Calculated properties

We ran DFT (LDA) on a neutral vacant vanadium site (Va<sub>V</sub>) in NiPV (P-62m) (27-atom host supercell) and found that its electronic density of states near the Fermi level (within about 0.4 eV) is 0.863 states/eV per atom.
When AlHfIr<sub>2</sub>Sr (I-4m2) is calculated with HLE17, the electronic density of states near the Fermi level (within about 0.2 eV) is 0.508 states/eV per atom.